First-principles data

scalar-relativistic ωB97M-V predicts that an isolated neutral Be–Si atom pair (lowest electronic state found, relative to the separate atoms) (remark: not checked against measurements) has an interatomic potential energy U(r) at r = 0.6 Å of 111.3 eV, an interatomic potential energy U(r) at r = 0.7 Å of 68.76 eV, an interatomic potential energy U(r) at r = 0.8 Å of 45.08 eV, an interatomic potential energy U(r) at r = 0.9 Å of 31.00 eV, an interatomic potential energy U(r) at r = 1 Å of 21.94 eV and an interatomic potential energy U(r) at r = 1.1 Å of 15.69 eV.

scalar-relativistic CCSD(T) gives an isolated pair of neutral Ar and Bi atoms (lowest electronic state found, relative to the separate atoms) (remark: not checked against measurements; lacks spin-orbit coupling, which matters here) an interatomic potential energy U(r) at r = 2.8 Å of 0.752 eV, an interatomic potential energy U(r) at r = 3 Å of 0.407 eV, an interatomic potential energy U(r) at r = 3.25 Å of 0.179 eV, an interatomic potential energy U(r) at r = 3.5 Å of 0.069 eV and an interatomic potential energy U(r) at r = 3.75 Å of 0.019 eV.

scalar-relativistic r2SCAN predicts that an isolated pair of neutral Co and As atoms (lowest electronic state found, relative to the separate atoms) (remark: not checked against measurements; r2SCAN's free Co atom has a configuration that isn't the lowest in CCSD(T)) has an interatomic potential energy U(r) at r = 1.5 Å of 6.291 eV, an interatomic potential energy U(r) at r = 1.6 Å of 2.742 eV, an interatomic potential energy U(r) at r = 1.8 Å of -0.971 eV and an interatomic potential energy U(r) at r = 2 Å of -2.196 eV.

scalar-relativistic PBE0 gives an isolated neutral Ca–Lu atom pair (lowest electronic state found, relative to the separate atoms) (remark: not checked against measurements) an interatomic potential energy U(r) at r = 2.2 Å of 2.027 eV, an interatomic potential energy U(r) at r = 2.4 Å of 0.965 eV, an interatomic potential energy U(r) at r = 2.6 Å of 0.289 eV and an interatomic potential energy U(r) at r = 2.8 Å of -0.079 eV.